Formula	Space group	System	Functional	Energy of formation [eV per atom]
Be8Cu2MgCd	P-4m2	1 + 1 superlattice	SevenNet-0 (machine-learned potential)	0.0